r2SCAN predicts that Ni5RhIn3PbSn2 (No. 25) has a D_calc of 9.26 g/cc, a ΔE vs. competing phases of 56 meV atom⁻¹, an atomisation energy per atom of 3.94 eV per atom and a total density of states (TDOS) at E_F of 0.55 per eV per atom.
r2SCAN predicts that ZrMnSi2 (Immm) has a D_calc of 5.67 g/cc, a ΔE vs. competing phases of 8 meV atom⁻¹, an atomisation energy per atom of 5.21 eV per atom and a total density of states (TDOS) at E_F of 0.36 per eV per atom.
r2SCAN gives ScWSi (No. 62) a D_calc of 8.45 g/cc, a ΔE vs. competing phases of 6 meV atom⁻¹, an atomisation energy per atom of 6.13 eV per atom and a total density of states (TDOS) at E_F of 0.41 per eV per atom.
r2SCAN+rVV10 predicts that PmAgGa3 (No. 119) has a D_calc of 7.96 g/cc, a ΔE vs. competing phases of -28 meV atom⁻¹ and a total density of states (TDOS) at E_F of 0.22 per eV per atom.
r2SCAN+U predicts that Zn2NiSeO6 (No. 15) has a D_calc of 5.75 g/cc and a ΔE vs. competing phases of 35 meV atom⁻¹.
r2SCAN predicts that CaYPd6 (No. 123) has a D_calc of 9.28 g/cc, a ΔE vs. competing phases of 27 meV atom⁻¹, an atomisation energy per atom of 4.55 eV per atom and a total density of states (TDOS) at E_F of 0.65 per eV per atom.
r2SCAN predicts that Sm2W2C3 (No. 12) has a D_calc of 10.82 g/cc, a ΔE vs. competing phases of -33 meV atom⁻¹ and a total density of states (TDOS) at E_F of 0.24 per eV per atom.
r2SCAN predicts that hexagonal Co2Ge has a D_calc of 9.16 g/cc, a ΔE vs. competing phases of 138 meV atom⁻¹, an atomisation energy per atom of 4.38 eV per atom and a total density of states (TDOS) at E_F of 0.62 per eV per atom. Measurements on it find a density of 8.91 g/cm³ (hexagonal).
r2SCAN+rVV10 gives CoZn4 (No. 87) a D_calc of 8.32 g/cc, a ΔE vs. competing phases of 39 meV atom⁻¹, an atomisation energy per atom of 2.37 eV per atom and a total density of states (TDOS) at E_F of 0.13 per eV per atom.
r2SCAN gives ScRu2 (No. 194) a D_calc of 8.48 g/cc, a ΔE vs. competing phases of -32 meV atom⁻¹, an atomisation energy per atom of 5.94 eV per atom and a total density of states (TDOS) at E_F of 1.01 per eV per atom.
r2SCAN gives Sc5O7 (No. 12) a D_calc of 3.79 g/cc, a ΔE vs. competing phases of 66 meV atom⁻¹, an atomisation energy per atom of 7.02 eV per atom and a total density of states (TDOS) at E_F of 0.14 per eV per atom.
r2SCAN predicts that Ba24Sc23O56(AsO4) (No. 6) has a D_calc of 5.27 g/cc, a ΔE vs. competing phases of 33 meV atom⁻¹ and an atomisation energy per atom of 6.28 eV per atom.
r2SCAN+U predicts that Cs2CoSiO4 (I-4) has a D_calc of 5.02 g/cc and a ΔE vs. competing phases of 21 meV atom⁻¹.
r2SCAN predicts that ScCo3 (No. 221) has a D_calc of 7.17 g/cc, a ΔE vs. competing phases of 190 meV atom⁻¹, an atomisation energy per atom of 4.57 eV per atom and a total density of states (TDOS) at E_F of 0.63 per eV per atom.
r2SCAN+rVV10 predicts that hexagonal WSi2 (P6222) (no spin) has a D_calc of 10.01 g/cc and an atomisation energy per atom of 6.27 eV per atom. In the lab, WSi2 (CrSi2 type (C40), P6222) shows a density of 10.12 g/cm³ (X-ray density).
r2SCAN+rVV10 predicts that InSbSe (No. 55) has a D_calc of 5.77 g/cc, a ΔE vs. competing phases of -11 meV atom⁻¹ and an atomisation energy per atom of 3.16 eV per atom.
r2SCAN gives CaSi2O5 (No. 2) a D_calc of 3.55 g/cc, a ΔE vs. competing phases of 62 meV atom⁻¹ and an atomisation energy per atom of 6.32 eV per atom.
r2SCAN gives Ca5(BO3)3F (No. 8) a D_calc of 2.91 g/cc, a ΔE vs. competing phases of 4 meV atom⁻¹ and an atomisation energy per atom of 6.31 eV per atom.
r2SCAN+rVV10 predicts that Hf3Ni4Ge2As2 (No. 71) (no spin) has a D_calc of 11.06 g/cc, an atomisation energy per atom of 5.63 eV per atom and a total density of states (TDOS) at E_F of 0.257 per eV per atom.
r2SCAN+rVV10 gives MgBe2P2 (No. 164) a D_calc of 2.44 g/cc, a ΔE vs. competing phases of -89 meV atom⁻¹ and an atomisation energy per atom of 3.92 eV per atom.
r2SCAN0 gives Ca8Pt7CF48 (No. 148) a D_calc of 4.78 g/cc and a ΔE vs. competing phases of 100 meV atom⁻¹.
r2SCAN gives CrSi17N24 (No. 6) a D_calc of 3.26 g/cc, a ΔE vs. competing phases of 38 meV atom⁻¹ and an atomisation energy per atom of 5.92 eV per atom.
r2SCAN predicts that Sc2AsSe (No. 166) has a D_calc of 4.93 g/cc, a ΔE vs. competing phases of 9 meV atom⁻¹, an atomisation energy per atom of 5.12 eV per atom and a total density of states (TDOS) at E_F of 0.42 per eV per atom.
r2SCAN+rVV10 predicts that AgSn2Te3 (No. 71) has a D_calc of 7.04 g/cc, a ΔE vs. competing phases of 14 meV atom⁻¹, an atomisation energy per atom of 3.16 eV per atom and a total density of states (TDOS) at E_F of 0.34 per eV per atom.
r2SCAN+U gives NaMnVO4 (No. 62) a D_calc of 3.70 g/cc and a ΔE vs. competing phases of -14 meV atom⁻¹.
r2SCAN predicts that Ba4VN4 (No. 2) has a D_calc of 5.31 g/cc, a ΔE vs. competing phases of 26 meV atom⁻¹ and an atomisation energy per atom of 4.59 eV per atom.
r2SCAN+rVV10 predicts that Cs2SiAs2 (No. 72) has a D_calc of 4.21 g/cc, a ΔE vs. competing phases of -95 meV atom⁻¹ and an atomisation energy per atom of 3.12 eV per atom.
r2SCAN predicts that Sc3Ga5O12 (No. 230) has a D_calc of 5.26 g/cc, a ΔE vs. competing phases of 51 meV atom⁻¹ and an atomisation energy per atom of 5.72 eV per atom.
r2SCAN predicts that Fe3Ir13 (No. 38) has a D_calc of 19.90 g/cc, a ΔE vs. competing phases of 29 meV atom⁻¹, an atomisation energy per atom of 6.73 eV per atom and a total density of states (TDOS) at E_F of 0.80 per eV per atom.
r2SCAN+rVV10 gives Pb4Sn11TaTe16 (No. 8) a D_calc of 7.04 g/cc, a ΔE vs. competing phases of 83 meV atom⁻¹, an atomisation energy per atom of 3.35 eV per atom and a total density of states (TDOS) at E_F of 0.04 per eV per atom.
r2SCAN+rVV10 predicts that BaAgBi (No. 194) has a D_calc of 7.69 g/cc, an atomisation energy per atom of 3.44 eV per atom and a total density of states (TDOS) at E_F of 0.004 per eV per atom.
r2SCAN+rVV10 gives MnCr2O8 (P-3) a D_calc of 3.37 g/cc, a ΔE vs. competing phases of 46 meV atom⁻¹ and an atomisation energy per atom of 4.83 eV per atom.